Simulation summary

Calculations on a Cr_W center (site 2 of 3) in Mo1 O12 W3 (P4mm) (1/6 substitution) with DFT (PBE) (remark: doubtful) yield a computed E_LUMO − E_HOMO of 0.000 eV and a computed largest gap near E_F of 0.201 eV. Calculations on Co1 Ni1 Pd1 Pt1 (P4mm) with DFT (PBE) (remark: doubtful: it includes the strain energy of another functional's geometry) yield a heat of formation of 0.0 eV per atom. Calculations on a V_S[0] center (site 3 of 3) in S3 Se2 Zn5 (Cm) (30-atom supercell) with HSE06@PBE yield a computed largest gap near E_F of 2.271 eV and a computed E_LUMO − E_HOMO of 2.271 eV. With DFT (PBEsol), we obtain for the (010) surface of Ga2AlAs2Sb (Imm2) (10.3 Å film) a mean NN distance of 2.480 Å, a film thickness measured between the outermost atomic centers of 9.057 Å and a separation of the closest pair of atoms of 2.424 Å. Calculations on the (110) surface of chalcopyrite ZnGeAs2 (I-42d) (10.2 Å film) with DFT (PBE) yield a mean NN distance of 2.449 Å, a film thickness measured between the outermost atomic centers of 8.940 Å and a separation of the closest pair of atoms of 2.369 Å. With DFT (r2SCAN), we obtain for a Ga_Si center (next to 3 Mo, 5 Si and 2 W) in Mo1 Si4 W1 (Imma) (1/24 substitution) (remark: doubtful: it includes the strain energy of another functional's geometry) an energy of substitution of 0.5 eV. Calculations on a sheet of BiSbS3 with SevenNet-0 (machine-learned potential) yield a heat of formation of -0.3 eV per atom. Calculations on the (0001) surface of α-quartz SiO2 (P3221) (7.3 Å film) with HSE06@PBE yield an electron affinity of 4.3 eV. As measured, SiO2 (amorphous) has an electron affinity of 0.9 eV (298 K). With MACE-MPA-0 (machine-learned potential), we obtain for O6 Pb2 Ti1 Zr1 (P4/mmm) a heat of formation of -2.5 eV per atom. Calculations on C3 Hf2 Ta1 (P3̄m1) with SevenNet-l3i5 (machine-learned potential) yield a C44 of 185.3 GPa, a Poisson's ratio from the Hill-averaged bulk and shear moduli of 0.239, a speed of sound (longitudinal, polycrystalline) of 6.107 km s⁻¹, a S-wave velocity of the polycrystalline material of 3.578 km s⁻¹ and an elastic Debye temperature θ_D of 514.5 K. Calculations on the (100) facet of Ag3 Ni2 (C2/m) (thickness t = 3.8 Å) with DFT (PBEsol) yield a vacuum work function of 4.5 eV. With DFT (PBE), we obtain for a V_Zn[0] center in Al2 S4 Zn1 (Fd3̄m) (28-atom supercell) an average outward relaxation of the first-neighbor shell around the defect of 0.029 Å and a max. displacement of host atoms of 0.033 Å.